First-principles data

AgLuCa₂Te₄ [P2/m]; PET-MAD-S 1.6 (machine-learned potential); enthalpy of formation: -1.42 eV per atom
C₂H₆Hg₂O₆S₂ [C2/c], at 4.5 GPa; rVV10; lowest optical phonon frequency at Γ (imaginary shown as negative): 25.61 1/cm
Au₂PbSiSe₄ [I222]; GGA-PBEsol (remark: doubtful: it relaxed to a cell whose proportions differ from the given one's by over 8%; without LO-TO splitting); ω_max(Γ): 400 1/cm
YGa3 [Pm-3m], -3% biaxial strain in the (001) plane; r²SCAN; volume per atom: 18.3 Å³/atom
TiZn2Al5 [C2/m], +2% biaxial strain in the (010) plane; HSE; near-Fermi-level density of states (DOS, window half-width ≈ 0.2 eV): 0.253 states/eV per atom; elastic strain energy: 6.836 meV atom⁻¹; mean in-plane stress (negative in compression): 3.297 GPa
Al₃Nb₅C [P6₃/mcm]; GGA-PBEsol; volume per atom: 15.4 Å³/atom
PX-phase TiPbO₃, -3.6% uniaxial strain along [001], other dimensions held; r²SCAN; calculated energy gap: 2.75 eV
C5H10N2O5 [C2/c], at 1 GPa; vdW-DF2 (remark: doubtful); hole effective mass m_h* harmonically averaged over directions: 7.620 mₑ
Al₅Ni₃ [Cmmm]; PBEsol+DMFT; maximum long-time d-shell magnetic moment in the paramagnetic phase: 0.028 μB; largest instantaneous d-electron local moment: 0.959 μB; QP mass enhancement: 1.092
AuPtCa₂ [Amm2]; r2SCAN+SOC; volume per atom: 23.9 Å³/atom
Ni₂Pt₄CoMnFe₄ [P4mm]; HSE (remark: doubtful: the cell isn't fully relaxed); net spin moment: 1.93 μ_B/atom
AgBaNaGeS₄ [I4̄]; GGA-PBEsol; volume per atom: 23.6 Å³/atom